DFT results

At the r²SCAN level, La2MnPt9 in P4/mmm shows a N(E_F) with SOC of 0.73 per eV per atom and an atomization energy per atom with SOC of 5.44 eV/atom.
At the r²SCAN level, La5ZnSn2 in I4/mcm shows a N(E_F) with SOC of 0.84 per eV per atom.
At the r²SCAN level, SrAu2Sn2 in P4/nmm shows a N(E_F) with SOC of 0.37 per eV per atom.
According to r²SCAN, shandite Rh3Sn2S2 in R-3m has a N(E_F) with SOC of 0.54 per eV per atom.
At the r²SCAN level, CuAu2Zn4 in R-3m shows a N(E_F) with SOC of 0.27 per eV per atom.
According to r²SCAN, BaIn2Sn3 in C2/m has a N(E_F) with SOC of 0.42 per eV per atom.
At the r²SCAN level, LaIrPdSi2 in I-4m2 shows a N(E_F) with SOC of 0.71 per eV per atom.
At the r²SCAN level, Ba2Mg4Sn3Bi in P-4m2 shows a N(E_F) with SOC of 0.15 per eV per atom.
At the r²SCAN level, Ni4PdPt3 in P4/mmm shows a N(E_F) with SOC of 0.87 per eV per atom.
According to r²SCAN, Ba5In2Sn in I4/mcm has a N(E_F) with SOC of 0.50 per eV per atom.
At the r²SCAN level, SrAu2Al3 in C2/m shows a N(E_F) with SOC of 0.44 per eV per atom.
At the r²SCAN level, MnAmSe3 in Cmcm shows a N(E_F) with SOC of 0.84 per eV per atom.